{"compound": "rhombohedral NiAl", "space_group": "R-3m", "system": "(11-20) slab, 6.8 Å film", "method": "DFT (PBE)", "mean distance to the nearest neighbour [Å]": 2.456, "distance between the film's outermost nuclei [Å]": 5.599, "shortest distance between two atoms [Å]": 2.376}
{"compound": "orthorhombic SiP", "space_group": "Cmc21", "system": "sheet, 1 layer", "method": "MACE-MPA-0+D3(BJ) (machine-learned potential)", "cleavage energy [J/m²]": 0.49}
{"compound": "orthorhombic PtNiGe2", "space_group": "Pmn2_1", "method": "vdW-DF-cx", "density of states within about 0.4 eV of the Fermi level [states/eV per atom]": 0.320}
{"compound": "SnF4", "space_group": "I4/mmm", "system": "sheet, 2 layers", "method": "r2SCAN+D3(BJ)", "cleavage energy [J/m²]": 0.49}
{"compound": "trigonal Pt2Rh", "space_group": "P-3m1", "system": "(0001) slab, 20.4 Å film", "method": "DFT (PBE)", "surface energy [J/m²]": 1.33}
{"compound": "orthorhombic TiGeO4", "space_group": "Cmmm", "system": "(010) slab, 16.3 Å film", "method": "DFT (PBE)", "mean distance to the nearest neighbour [Å]": 1.896, "distance between the film's outermost nuclei [Å]": 15.63, "shortest distance between two atoms [Å]": 1.818}
{"compound": "Ag", "system": "Au_Ag, 1 in 27", "method": "DFT (PBEsol)", "lattice constant a [Å]": 4.054, "mean distance from the doped site to its 12 nearest neighbours [Å]": 2.870, "change in volume per atom [%]": 0.104}
{"compound": "rhombohedral V2CoNiSi2", "space_group": "R3m", "system": "Va_Ni (q = 0), 24-atom cell", "method": "LAK", "net spin moment of the cell [μB]": 0.006, "largest spin moment on one atom [μB]": 0.140}
{"compound": "TiN", "system": "(110) slab, 5.9 Å film", "method": "DFT (PBEsol)", "density of states within about 0.2 eV of the Fermi level [states/eV per atom]": 0.479}
{"compound": "triclinic Sb8Se5STe6", "space_group": "P1", "system": "two-dimensional (2D) nanosheet, 2 layers", "method": "PBE+D3(BJ)", "mean distance to the nearest neighbour [Å]": 2.853, "height between the outermost atoms [Å]": 17.10, "mean spacing of the layers [Å]": 9.730}
{"compound": "hexagonal HfMoN2", "space_group": "P-6m2", "method": "DFT (PBEsol)", "density of states within about 0.4 eV of the Fermi level [states/eV per atom]": 0.539}
{"compound": "TaC", "system": "(001)-cut slab, about 9 Å thick", "method": "DFT (PBEsol)", "work function [eV]": 3.61}
{"compound": "orthorhombic TiSiO4", "space_group": "Imm2", "system": "(110) slab, 4.9 Å film", "method": "HSE06 hybrid DFT", "electron affinity [eV]": 5.32}
{"compound": "monoclinic In4Ga2P3SbAs2", "space_group": "Cm", "method": "HSE06 hybrid DFT", "calculated band gap [eV]": 0.64}
{"compound": "rhombohedral BaSnPCl", "space_group": "R3m", "system": "two-dimensional (2D) nanosheet, 2 layers", "method": "rev-vdW-DF2", "mean distance to the nearest neighbour [Å]": 2.906, "height between the outermost atoms [Å]": 13.21, "mean spacing of the layers [Å]": 8.104}
{"compound": "rhombohedral MnBiInTe4", "space_group": "R3m", "system": "two-dimensional (2D) nanosheet, 1 layer", "method": "PBE+D3(BJ)", "remark": "doubtful", "work function [eV]": 4.91}
{"compound": "LaAu", "system": "(110)-cut slab, about 10 Å thick, with Y for the outermost La", "method": "DFT-LDA", "calculated band gap [eV]": 0.00}
{"compound": "monoclinic WMoO4", "space_group": "Cm", "method": "DFT-LDA", "calculated band gap [eV]": 0.77}
{"compound": "orthorhombic HfTiSi2", "space_group": "Pmn2_1", "method": "DFT (PBEsol)", "lattice constant a [Å]": 3.688, "lattice constant b [Å]": 6.640, "lattice constant c [Å]": 5.099, "density [g/cm³]": 7.516, "mean distance to the nearest neighbour [Å]": 2.513, "shortest distance between two atoms [Å]": 2.419}
{"compound": "trigonal ScInN2", "space_group": "P3m1", "system": "Vac_Sc (q = 0) (site 2 of 3), 36-atom cell", "method": "r2SCAN meta-GGA", "mean outward shift of the defect site's first shell of neighbours [Å]": 0.147, "largest shift of a host atom [Å]": 0.148}
{"compound": "BaGa4Sn", "space_group": "P3m1", "system": "(11-20) surface, 9.5 Å film", "method": "DFT (PBEsol)", "mean distance to the nearest neighbour [Å]": 2.816, "distance between the film's outermost nuclei [Å]": 7.595, "shortest distance between two atoms [Å]": 2.617}
{"compound": "monoclinic Rb2TeSe4", "space_group": "C2/m", "method": "DFT (PBEsol)", "lattice constant a [Å]": 10.84, "lattice constant b [Å]": 8.613, "lattice constant c [Å]": 5.286, "density [g/cm³]": 4.660, "mean distance to the nearest neighbour [Å]": 2.764, "β of the conventional cell [°]": 117.5}
{"compound": "Si-XII", "system": "(11-20) slab, 16.5 Å film, hydrogen-capped", "method": "DFT (PBE)", "distance between the film's outermost nuclei other than H [Å]": 16.17, "shortest distance between two atoms other than H [Å]": 2.321}
{"compound": "monoclinic SnCSi6", "space_group": "Pm", "method": "DFT (PBE)", "density of states within about 0.4 eV of the Fermi level [states/eV per atom]": 0.160, "energy of mixing from SnSi3 and CSi3 in the P3m1 structure [meV/atom]": 23.45}